CuAu-ordered AlGaAs₂ in P4̄m2, interstitial Ti, an ordered alloy; HSE06; minimum Ti–Ga interatomic distance in charge state +2: 2.67 Å; minimum Ti–Ga interatomic distance in charge state +1: 2.61 Å